First-principles data

Task: estimate the PBEsol result for a Na$_{\mathrm{Hf}}$ center in HfTiN in Cmmm (1 in 8).
Answer: lattice constant a 6.905 angstrom, lattice constant b 7.560 angstrom, c 3.121 angstrom, average distance from the impurity site to the 3 nearest atoms 2.297 angstrom and relative change in volume per atom 0.456 %

Q: What does HSE06@PBE give for a sheet of PbSnBr4 in C2/m (2 layers)?
A: The electron affinity is 4.02 eV.